Computed values

dimerized Si(100) (2×1) with a monolayer of H, one on each dimer atom, surface Si atom (bonded to 3 Si, and to Si of the adsorbate; level with the adsorbate-free surface's top heavy atom) beside the adsorbed product of the step Si-H* + Si(nPr)(OMe)3 → Si-Si(nPr)(OMe)2* + MeOH, coverage 0.85 per nm²
functional: r2SCAN+rVV10
remark: the product may have lower forms
shortest bond length Si-Si: 2.36 Å
longest bond length Si-Si: 2.41 Å
bond length Si-Si (to the adsorbate): 2.36 Å